Computed values

DFT (LDA) predicts that monoclinic BaCa2Pb3S6 (space group C2/m) (remark: doubtful: it includes the strain energy of another functional's geometry) has an energy of mixing from CaPbS2 and BaPbS2 in the R-3m structure of 13.92 meV/atom.